Simulation summary

crystal; symmetry; theory; result
tetragonal Ta₃Fe₂Ru intermetallic; No. 123; r²SCAN; "imaginary part of the dielectric constant due to interband transitions at 3 eV 21; imaginary part of the dielectric constant due to interband transitions at 5 eV 15"
orthorhombic scandium gold silicide (Sc₂AuSi₃); No. 69; r²SCAN; "imaginary part of the dielectric constant due to interband transitions at 0.5 eV 47; imaginary part of the dielectric constant due to interband transitions at 0.75 eV 30; imaginary part of the dielectric constant due to interband transitions at 1 eV 26; imaginary part of the dielectric constant due to interband transitions at 1.25 eV 20; imaginary part of the dielectric constant due to interband transitions at 1.5 eV 22; imaginary part of the dielectric constant due to interband transitions at 2 eV 23"
tetragonal Sr₅ZnGa₄ intermetallic; No. 123; r²SCAN; "imaginary part of the dielectric constant due to interband transitions at 3 eV 5.3; imaginary part of the dielectric constant due to interband transitions at 5 eV 4.1"
trigonal Br₆CdKSb; No. 149; r²SCAN+rVV10; computed direct gap E_g,dir with spin-orbit coupling included 2.87 eV
monoclinic CsH₃Li₂O₃; No. 11; r²SCAN; ΔH_f -1.58 eV per atom
triclinic C₁₀H₁₂CuN₈O; No. 2; r²SCAN+rVV10; "average Cu Bader charge 1.14 e; average C Bader charge 0.20 e; average O Bader charge -1.27 e; average N Bader charge -0.51 e; average H Bader charge 0.18 e"
tetragonal scandium hafnium zinc nitride (Sc₂HfZnN); No. 123; r²SCAN; "total DOS at the Fermi energy calculated with SOC 0.37 per eV per atom; spin-orbit-corrected cohesive energy E_coh 5.08 eV per atom"
monoclinic Cl₄HV; No. 15; r²SCAN+U+rVV10; "distance to the convex hull 52 meV atom⁻¹; volumetric mass density 2.25 g/cm^3"
monoclinic AuGeSe₃; No. 12; r²SCAN+rVV10; total DOS at the Fermi energy calculated with SOC 0.40 per eV per atom
trigonal Ba₃O₉SrTe₂; No. 164; r²SCAN; computed bandgap energy 0.00 eV
Nb4Al3; P6/mmm; r²SCAN; "smallest niobium–niobium separation d_min 2.38 Å; smallest aluminum–aluminum separation d_min 2.59 Å; shortest Nb–Al bond length 2.91 Å"
triclinic C₁₆H₁₀O₁₀Zn₂; No. 2; r²SCAN+rVV10; "⟨V_Bader⟩(Zn) 10.8 Å3; ⟨V_Bader⟩(H) 4.0 Å3; ⟨V_Bader⟩(C) 8.8 Å3; ⟨V_Bader⟩(O) 15.9 Å3"